Zr4Cu3 (I4/mmm); PET-OMAD-S (machine-learned potential); modulus of rigidity (Hill average): 40.76 GPa; E_Hill: 108.9 GPa; elastic stiffness coefficient c11: 145.0 GPa; elastic stiffness coefficient c12: 86.26 GPa; elastic stiffness coefficient c13: 97.71 GPa; elastic stiffness coefficient c33: 142.8 GPa
AgIn2F7 (R-3m); SevenNet-0 (machine-learned potential); modulus of rigidity (Hill average): 16.25 GPa; E_Hill: 45.51 GPa; elastic stiffness coefficient c11: 99.85 GPa; elastic stiffness coefficient c12: 77.43 GPa; elastic stiffness coefficient c13: 49.80 GPa; elastic stiffness coefficient c33: 132.0 GPa
PtKO6I (P312); MACE-MPA-0 (machine-learned potential); modulus of rigidity (Hill average): 23.81 GPa; E_Hill: 61.17 GPa; elastic stiffness coefficient c11: 131.4 GPa; elastic stiffness coefficient c12: 52.34 GPa; elastic stiffness coefficient c13: 21.25 GPa; elastic stiffness coefficient c33: 45.67 GPa
SnRhSc (Pnma); MACE-MPA-0 (machine-learned potential); modulus of rigidity (Hill average): 29.04 GPa; E_Hill: 79.87 GPa; Voigt-Reuss-Hill Poisson ratio ν_VRH: 0.375; isotropic aggregate VP: 4.406 km s⁻¹; polycrystalline transverse sound velocity: 1.970 km s⁻¹; ΘD (elastic): 244.9 K